Computed values

Within RPBE on rescaled r2SCAN geometries, C at an interstitial site in osmium (P6_3/mmc, #194) (in equilibrium with CH4 and H2 at 1 bar each, compound phases excluded) (remark: the same calculation in r2SCAN missed its lab check on heats of solution) is found to have a log10 of the equilibrium concentration of dissolved C in atoms per host atom at 100 °C of -48.9, a log10 of the equilibrium concentration of dissolved C in atoms per host atom at 400 °C of -24.9 and a log10 of the equilibrium concentration of dissolved C in atoms per host atom at 800 °C of -13.5. A substitutional Ag impurity at the Si site in β-trisilicon tetranitride (charge +1, spin 2, about Cs symmetry, nucleus: Si with 4 N at 1.71 to 1.76 Å, 1.76 Å from the atom with the most spin, the lower in axial coupling's size of 2 such) was studied in HSE06 hybrid DFT (remark: the ground state is unsure), where its spin-up minus spin-down electron count in the atom's Voronoi cell equals 0.004 electrons, its s-projected spin magnetization within the atom's PAW sphere equals -0.003 electrons, its p-projected spin magnetization within the atom's PAW sphere equals -0.007 electrons and its d-orbital spin population in the atom's PAW sphere equals 0.007 electrons. Within HSE06 on r2SCAN+rVV10 geometries, monoclinic (P21/c) ZrO2 with Ce on 6.25% of the cation sites (clamped to the polar phase's (001) plane at +3% biaxial strain, in its own lowest orientation, one quasi-random Zr30Ce2O64 cell) (remark: not checked against measurements) is found to have a top of the occupied states relative to that of the polar orthorhombic Pca2_1 film, anion-aligned of 0.00 eV and an E_CBM − E_CBM(polar Pca21 film), aligned at the anions of 0.26 eV. Within LC-ωPBE-D3(BJ)/SMD//B3LYP-D4, the oxidation of the Si–Ge bond in SiH(GeH3)2-GeH3 (a cluster model of SiGe) by aqueous H2O2 in the presence of NH3 (3 more explicit waters, c(etchant) = 1 mol/L, etchant preassembled, oxidation in multiple steps) (remark: this method missed its lab check) is found to have a ΔG of the reactant complex vs. separated reactants (25 °C) of 25.0 kJ mol⁻¹, an activation free energy from the separated reactants to the first transition state (Si–O bond formation) at 25 °C of 69.3 kJ mol⁻¹, a Gibbs energy of the addition intermediate at 25 °C measured from the isolated reactants of 65.2 kJ mol⁻¹, a Gibbs free energy of TS2 (Ge–O bond formation, Si–Ge and O–O bond cleavage) relative to the separated reactants at 25 °C of 106.6 kJ mol⁻¹ and a Gibbs free energy of the product complex relative to the separated reactants at 25 °C of -375.6 kJ mol⁻¹. Within HSE06-D3(BJ) on r2SCAN+rVV10 geometries, an individual He atom on a defect-free, free-standing trigonal prismatic (1H) MoSe2 monolayer (permeation TS) is found to have a max. antiparallel local moment (PAW sphere, absolute value) of 0.75 Bohr magnetons, a maximum local moment magnitude, PAW-sphere integrated of 0.75 Bohr magnetons and a theoretical gap between the highest occupied and lowest unoccupied states at Γ for a sheet supercell of 81 atoms of 1.42 eV. Within r2SCAN+rVV10 on rev-vdW-DF2 geometries, an ordered monolayer of the alcohol C12H26O (R-OH → RO* + ½ H2, R = dodecyl) on bare (100)-oriented copper surface (remark: this kind of calculation missed its lab check) is found to have a grafting density σ with minimum energy per molecule (σ = 3.94, 4.51 or 5.26) of 5.26 molecules/nm². EtSH adsorbed on fluorinated bixbyite In2O3(111), with 10.1 F per nm² (molecularly adsorbed at 0.56 per nm²) was studied in rev-vdW-DF2//r2SCAN+rVV10 (remark: not checked against measurements; one of several forms of this termination), where its energy of adsorption, negative when adsorption is favorable equals -1.19 eV. A substitutional Au impurity at the Si site in zinc-blende SiGe (F-43m, #216) (ordered alloy, ground-state structure in each charge state) was studied in r2SCAN meta-GGA (remark: the spin is unsure; not checked against measurements), where its defect relaxation volume for q = 0 equals 5.2 Å³, its lower bound over defect orientations of the formation energy change per unit tensile biaxial strain in the (001) plane, defect charge 0 equals -145 meV/%, its maximum dE_f/dε over defect orientations for biaxial tensile strain in the (001) plane, charge state 0 equals 19 meV/%, its minimum ∂E_form/∂ε over orientations, uniaxial tension along [110] with lateral relaxation, charge state 0 equals -113 meV/% and its dE_f/dε for uniaxial stress ∥ [110] (ε > 0 in tension, q = 0, max. over orientations) equals 9 meV/%.